Calculated properties

formula	space group	case	theory	remark	result
baddeleyite-type hafnium(IV) oxide	-	nitrogen-on-oxygen substitution next to a nitrogen-on-oxygen substitution (N_{O}–N_{O}), charge -1, spin 1/2, on the O site with 4 Hf at a mean 2.20 Å and the O site with 4 Hf at a mean 2.20 Å, about Ci symmetry, nucleus: O with 3 Hf at 2.04 to 2.12 Å, 4.29 Å from the atom with the most spin, mean of 2 alike	r2SCAN on HSE06 geometries	this charge is never the stable one; in a test radical the isotropic part was over 25% off the all-electron value	isotropic ¹⁷O hyperfine coupling a -2.34 MHz; axial ¹⁷O hyperfine coupling b (A∥ = a + 2b) -0.91 MHz
α-quartz SiO2	P3221	C on Si's site next to Sn on Si's site, charge +1, spin 1/2, about C1 symmetry, nucleus: O with 2 Si at 1.60 to 1.62 Å, 2.56 Å from the atom with the most spin	HSE06 hybrid DFT	-	isotropic ¹⁷O hyperfine coupling a -2.25 MHz; axial ¹⁷O hyperfine coupling b (A∥ = a + 2b) -10.0 MHz; quadrupole coupling eQVzz/h of ¹⁷O -5.25 MHz; field-gradient asymmetry η 0.47; net spin on the atom (in its Voronoi cell) 0.052 electrons; net s spin on the atom (in its PAW sphere) 0.001 electrons
indium gallium zinc oxide (InGaZnO₄)	P2/m	interstitial oxygen (Oᵢ), Ga and Zn ordered in rows, charge +1, spin 1/2, about Cs symmetry, nucleus: O with 1 O at 1.31 Å and 2 In at 2.27 Å, part of the defect, 1.31 Å from the atom with the most spin	DD-PBE0 on HSE06 geometries	the state is in doubt	isotropic ¹⁷O hyperfine coupling a -33.6 MHz; axial ¹⁷O hyperfine coupling b (A∥ = a + 2b) -77.1 MHz; quadrupole coupling eQVzz/h of ¹⁷O 16.0 MHz; net spin on the atom (in its Voronoi cell) 0.425 electrons
sapphire (aluminum(III) oxide)	-	hydrogen interstitial next to an oxygen vacancy (Hᵢ–V_{O}), charge 0, spin 1/2, about C1 symmetry, nucleus: O with 4 Al at 1.82 to 2.00 Å, 4.52 Å from the atom with the most spin	DD-PBE0 on HSE06 geometries	this charge is never the stable one	isotropic ¹⁷O hyperfine coupling a -43.2 MHz; axial ¹⁷O hyperfine coupling b (A∥ = a + 2b) -4.17 MHz; quadrupole coupling eQVzz/h of ¹⁷O 2.10 MHz; net spin on the atom (in its Voronoi cell) 0.029 electrons
bixbyite diindium trioxide	-	fluorine interstitial next to a fluorine-on-oxygen substitution (Fᵢ–F_{O}), charge +1, spin 1/2, about C1 symmetry, nucleus: O with 4 In at 2.09 to 2.45 Å and 1 F at 2.39 Å, with the most spin	r2SCAN on HSE06 geometries	in a test radical the isotropic part was over 25% off the all-electron value	isotropic ¹⁷O hyperfine coupling a -51.7 MHz; axial ¹⁷O hyperfine coupling b (A∥ = a + 2b) -67.4 MHz
hafnon (hafnium(IV) silicate)	-	oxygen divacancy (V_{O}–V_{O}), charge -1, spin 1/2, about C1 symmetry, nucleus: O with 1 Si at 1.62 Å and 2 Hf at 2.23 to 2.27 Å, 2.27 Å from the atom with the most spin	HSE06 hybrid DFT	this charge is never the stable one	isotropic ¹⁷O hyperfine coupling a -20.0 MHz; axial ¹⁷O hyperfine coupling b (A∥ = a + 2b) -1.59 MHz; quadrupole coupling eQVzz/h of ¹⁷O 2.98 MHz; field-gradient asymmetry η 0.80; net spin on the atom (in its Voronoi cell) 0.024 electrons; net s spin on the atom (in its PAW sphere) 0.002 electrons
alpha-quartz germanium(IV) oxide	P3₁21	fluorine-on-oxygen substitution (F_{O}), charge 0, spin 1/2, about C1 symmetry, nucleus: O with 2 Ge at 1.75 Å, 3.33 Å from the atom with the most spin	r2SCAN on HSE06 geometries	this charge is never the stable one; in a test radical the isotropic part was over 25% off the all-electron value	isotropic ¹⁷O hyperfine coupling a -12.4 MHz; axial ¹⁷O hyperfine coupling b (A∥ = a + 2b) -0.77 MHz
wurtzite ZnO	P63mc	N on O's site next to a vacancy of O, charge 0, spin 1/2, about Cs symmetry, nucleus: O with 4 Zn at 1.97 to 1.99 Å, 3.78 Å from the atom with the most spin	DD-PBE0 on HSE06 geometries	this charge is never the stable one	isotropic ¹⁷O hyperfine coupling a -20.4 MHz; axial ¹⁷O hyperfine coupling b (A∥ = a + 2b) -4.21 MHz; quadrupole coupling eQVzz/h of ¹⁷O -0.62 MHz; net spin on the atom (in its Voronoi cell) 0.027 electrons
rutile titanium(IV) oxide	P4₂/mnm	copper-on-titanium substitution (Cu_{Ti}), charge +2, spin 5/2, about C1 symmetry, nucleus: O with 3 Ti at 1.92 to 2.09 Å, 3.49 Å from the atom with the most spin, mean of 2 alike	r2SCAN on HSE06 geometries	a lower, rearranged state exists; in a test radical the isotropic part was over 25% off the all-electron value	isotropic ¹⁷O hyperfine coupling a -3.45 MHz; axial ¹⁷O hyperfine coupling b (A∥ = a + 2b) 1.46 MHz
monoclinic zirconium(IV) oxide	-	copper-on-zirconium substitution (Cu_{Zr}), charge -2, spin 1/2, about C1 symmetry, nucleus: O with 1 Cu at 1.94 Å and 2 Zr at 2.01 to 2.11 Å, 1.94 Å from the atom with the most spin	PBEsol on HSE06 geometries	-	isotropic ¹⁷O hyperfine coupling a -41.5 MHz; axial ¹⁷O hyperfine coupling b (A∥ = a + 2b) -15.3 MHz; quadrupole coupling eQVzz/h of ¹⁷O -2.71 MHz; net spin on the atom (in its Voronoi cell) 0.096 electrons
beta-gallium sesquioxide	-	chromium-on-gallium substitution (Cr_{Ga}), charge +1, spin 1, on the Ga site with 6 O at a mean 2.00 Å, about Cs symmetry, nucleus: O with 2 Ga at 1.86 to 2.01 Å and 1 Cr at 1.88 Å, 1.88 Å from the atom with the most spin, mean of 2 alike	PBEsol on HSE06 geometries	-	isotropic ¹⁷O hyperfine coupling a 1.60 MHz; axial ¹⁷O hyperfine coupling b (A∥ = a + 2b) 1.97 MHz; quadrupole coupling eQVzz/h of ¹⁷O 3.66 MHz; net spin on the atom (in its Voronoi cell) 0.020 electrons
rutile SnO2	P42/mnm	N on O's site, charge 0, spin 1/2, about C2v symmetry, nucleus: O with 3 Sn at 2.05 to 2.08 Å, 3.21 Å from the atom with the most spin, mean of 2 alike	PBEsol on HSE06 geometries	-	isotropic ¹⁷O hyperfine coupling a 2.08 MHz; axial ¹⁷O hyperfine coupling b (A∥ = a + 2b) 0.23 MHz; quadrupole coupling eQVzz/h of ¹⁷O 6.34 MHz; net spin on the atom (in its Voronoi cell) -0.003 electrons